{"compound": "LaIrPdSb2", "space_group": "P4/nmm", "system": "-4.5% uniaxial strain along [001]", "method": "HSE06 hybrid DFT", "theoretical band gap [eV]": 0.00}
{"compound": "CoNiCu", "space_group": "I4mm", "method": "r2SCAN meta-GGA", "density of states within about 0.2 eV of the Fermi level [states/eV per atom]": 0.739, "mean Fermi velocity [10⁵ m/s]": 3.710, "spin polarisation near the Fermi level [%]": -57.53, "largest spin moment on one atom [μB]": 1.934, "energy relative to the P4/nmm structure [meV/atom]": 56.25}